Simulation summary

ammonium trifluoroberyllate (NH₄BeF₃) (P2₁/c) was studied in r2SCAN+rVV10, where its average Bader volume per N atom equals 15.9 Å3, its average Bader volume per H atom equals 2.5 Å3, its average Bader volume per Be atom equals 1.3 Å3 and its average Bader volume per F atom equals 16.2 Å3.